Pd2Si [P-62m], Au diffusion by exchange with a vacancy, on Pd's site, paired with a vacancy of Pd by r2SCAN -> Bader charge of Au (at the transition state) -0.68 e, magnetic moment of Au (at the transition state) 0 μB, relaxation volume (at the transition state) 1.1 Å³, shortest Au-Si distance (at the transition state) 2.47 Å, shortest Au-Pd distance (at the transition state) 2.77 Å
zinc-blende InP [F-43m], In on P's site, charge -1, spin 1/2, about Cs symmetry, nucleus: In with 3 P at 2.56 to 2.61 Å and 1 In at 2.65 Å, 2.65 Å from the atom with the most spin, mean of 2 alike by r²SCAN on HSE06 geometries -> net spin on the atom (in its Voronoi cell) 0.038 electrons
gas-phase reaction Ru(dmbd)(CO)2 + Si(CH3)(OSiH3)3 → Ru(Si(OSiH3)3)(dmbd)(CH3)(CO)2, second reactant: a molecular model of a methyl; surface modeled: a low-k organosilicate; dmbd: 2,3-dimethylbutadiene by PBE0-D3(BJ)//ωB97X-D3(BJ) (remark: not checked against measurements; the pair has a much lower bound form, so the molecule may stay on the site instead) -> reaction enthalpy at 298 K -6.2 kJ/mol
Mg3CdTe4 [P-43m], Pt on Cd's site, an ordered alloy by HSE06 -> distance from the Pt atom to its nearest neighbour, Te (charge -2) 2.65 Å, displacement of the Pt atom from the lattice site (charge -2) 1.39 Å